DFT results

transition-state theory on RPBE//r2SCAN+rVV10 gives the etch step (*NH)(*O)SiF2 + HF(g) + H2O(g) → (*O)SiF3···*NH2 + H2O(g) (HF adding across the Si-N back bond, with H2O as the proton's relay; once the site has reacted with 1 HF) on amorphous Si2N2O with 1.7 NH2, 3.4 OH and 3.4 NH per nm² (at the Si that starts bonded to F at 1.58, F at 1.60, O at 1.62 and N at 1.68 Å, 1.18 nm² cell) (remark: r2SCAN+rVV10 missed its lab check on barriers; a higher saddle may lie on the way; a lower path may exist; its edge-sharing tetrahedra may be unusually reactive; one patch of a glass that a learned potential made; one site of one small amorphous model; the surface is metastable, as it has a lower form) a log10(k/s⁻¹) for barrier crossing from the adsorbed state at 25 °C of -20.2, a log10(k/s⁻¹) for barrier crossing from the adsorbed state at 250 °C of -6.7 and a log10(k/s⁻¹) for barrier crossing from the adsorbed state at 600 °C of 0.4.
ωB97M-V/SMD//B3LYP-D4 predicts that the third intermediate in the aqueous cleavage of the Si-N bond of SiF3-NHSiH3 (a cluster model of silicon nitride) by OH⁻ (6 further explicit waters, etchant at 1 mol/L, associative path; at this point: adduct) has a bond order (Wiberg) of the Si–N linkage to the departing fragment of 0.39, an intrinsic atomic orbital (IAO) charge on the Si center of 1.92 e and an IAO atomic charge on the departing N atom of -0.93 e.
LAK with a full core hole on r2SCAN geometries gives an O atom (neighbours Zn at 1.99 Å (which has 4 O), Zn at 2.07 Å (4 O), In at 2.10 Å (5 O), In at 2.11 Å (5 O)) in amorphous indium-zinc oxide (1:2 In:Zn) (pristine, quenched model 6, 1 eV broadening, energies calibrated against the measured ZnO peak) (remark: not checked against measurements; a learned potential made the glass) an O K-edge absorption cross section at the 1st of 3 peaks of 0.90 Mb, a σ_peak (O K-edge, 2nd of 3 peaks) of 0.71 Mb and a peak absorption cross section σ_peak at the oxygen K edge (3rd peak out of 3) of 0.76 Mb.
HSE06 predicts that substitutional iridium on the gallium site (IrGa) in hexagonal GaN (charge +1, spin 1/2, about Cs symmetry, nucleus: N with 3 Ga at 1.94 to 1.99 Å and 1 Ir at 1.99 Å, 1.99 Å from the atom with the most spin, mean of 2 alike) has a net p-electron spin within the atom's projector augmented-wave sphere of 0.071 electrons.